First-principles data

4H-silicon carbide, beryllium substituting for silicon, 4H polytype, Si(h) site, q = -2, no phonon-carrier scattering, defect concentration 1×10²⁰ cm⁻³, directionally averaged / r2SCAN + T-matrix and Boltzmann transport (remark: this method missed its lab check on dopants that give free carriers; the change in the bonds probably reaches beyond the atoms calculated) / LTC at room temperature with the defect modelled solely by its mass difference ΔM: 365 W/mK